Calculated properties

Formula & Theory & Shortest film–substrate distance [Å] & Interfacial dipole [eV] \\
\hline
Im-3m Nb(110) on Pbcn MgNb2O6(100) & r2SCAN+rVV10 & 1.96 & 2.35 \\